Computed values

* clean (001)-oriented monoclinic HfO2 surface, surface Hf atom (bonded to 6 O, and to O of the adsorbate; 1.2 Å below the adsorbate-free surface's top heavy atom) beside intact adsorbed CoCp(CO)2, adsorbed at an areal density of 0.95/nm²: PBEsol ΔSCF on r2SCAN+rVV10 geometries (remark: its lab check passed, but had no case like this; the surface is metastable, as it has a lower form; a bond of the surface opens; less sure, as electrons probably drifted into a level that the hole pulls down; less sure for a transition metal in a compound) core-level Hf 4f7/2 binding-energy shift (relative to the substrate's own line) -0.10 eV